First-principles data

1. Sr8Sb4OF2 [I4/mmm]: r2SCAN+rVV10 density 4.31 g/cm³, energy above competing phases 137 meV/atom, cohesive energy 4.09 eV/atom